Computed values

Sc4CSeS2 [P-1], -1.2% biaxial strain in the (001) plane
functional: r²SCAN
lattice constant a: 7.094 Å
lattice constant b: 7.178 Å
lattice constant c: 7.335 Å
density: 4.124 g/cm³
mean distance to the nearest neighbour: 2.445 Å
shortest distance from C to its first shell of neighbours: 2.301 Å

CdHgZn$_3$Se$_5$ [Imm2, no. 44], +3% biaxial strain in the (001) plane, other dimensions held
functional: GGA-PBEsol
energy relative to the unstrained cell: 15.50 meV/atom
mean in-plane stress, positive in tension: 3.300 GPa